DFT results

Task: estimate the r2SCAN+rVV10 result for the reaction EtOH → OEt* + H* (by O-H scission, with the H going to the surface's N; EtOH = ethanol) on bare cubic TaN(100), distorted (1.54 nm² cell) (remark: a structure isn't fully relaxed; the ideal slab's distortion is peculiar to this cell).
Answer: dTS(H–N) of the bond formed in the reaction 1.34 Å, dTS(O–H) of the bond cleaved in the reaction 1.21 Å and lower bound for the imaginary normal-mode frequency of the first-order saddle point 1281 cm^-1

Q: What does r2SCAN+rVV10 give for the reaction Mo(NtBu)2(NMe2)* + H2 → MoH(NtBu)2* + HNMe2 on amorphous Ta2O5 with 4.7 OH per nm², carrying the product of O-H* + Mo(NtBu)2(NMe2)2 → O-Mo(NtBu)2(NMe2)* + HNMe2 (1.27 nm² cell) (remark: one patch of a glass that a learned potential made; the reference surface relaxed to a lower form; the slab has a lower form)?
A: The dTS(H–N) of the bond formed in the reaction is 1.50 Å, the dTS(Mo–H) of the bond formed in the reaction is 1.90 Å, the H-H distance at the transition state, for a bond that the reaction breaks is 0.95 Å, the dTS(Mo–N) of the bond cleaved in the reaction is 2.11 Å, the lower bound for the imaginary normal-mode frequency of the first-order saddle point is 1113 cm^-1 and the ΔZPE‡ relative to the separated reactants is 0.12 eV.